DFT results

At the LDA level, TiCo2CuAl2 (Amm2) shows a density of states within about 0.2 eV of the Fermi energy of 0.504 states/eV per atom.
According to PBEsol, V2Rh (I4/mmm) has a density of states within about 0.2 eV of the Fermi energy of 1.492 states/eV per atom and a mean Fermi velocity ⟨v_F⟩ of 2.707 10⁵ m/s.